Computed values

| formula | space group | theory | calculated change of the functional's gap to the ZrBeSi-type form [eV] | change of volume to the ZrBeSi-type form [%] |
|---|---|---|---|---|
| cubic ZrCuIn | F-43m | the relaxation of a second structure type (r²SCAN) | 0.00 | -7.9 |